First-principles data

[GGA-PBEsol] cubic YRuGa3 (Pm-3m, No. 221), In atom occupying a Ga lattice site (10-fold site), 1 in 18: D(E) averaged from about 0.4 eV below to about 0.4 eV above EF = 0.415 states/eV per atom
[HSE] NbS (P-3m1), Ag substituting for Nb, 1 in 18: D(E) averaged from about 0.4 eV below to about 0.4 eV above EF = 0.439 states/eV per atom
[r²SCAN] rhombohedral Hf3NbMo2N6 (R3, No. 146), neutral missing N atom (site 1 of 2), 48-atom cell: D(E) averaged from about 0.4 eV below to about 0.4 eV above EF = 0.301 states/eV per atom
[HSE] orthorhombic Ti4C3O (Cmmm, No. 65): D(E) averaged from about 0.4 eV below to about 0.4 eV above EF = 0.245 states/eV per atom
[r²SCAN] tetragonal NbPd4 (I4/m, No. 87): D(E) averaged from about 0.4 eV below to about 0.4 eV above EF = 0.717 states/eV per atom
[AM05] monoclinic PtAuBi6 (C2/m, No. 12), neutral missing Au atom, 32-atom cell: D(E) averaged from about 0.4 eV below to about 0.4 eV above EF = 0.499 states/eV per atom
[r2SCAN+rVV10] TaMo3S4Se4 (P1), Te substituting for Se (site 3 of 4), 1 in 8: D(E) averaged from about 0.4 eV below to about 0.4 eV above EF = 0.281 states/eV per atom
[HSE12s] tetragonal IrNi3CuAl5 (P4mm, No. 99), neutral Al-on-Ni antisite (next to 8 Al), 40-atom cell: D(E) averaged from about 0.4 eV below to about 0.4 eV above EF = 0.196 states/eV per atom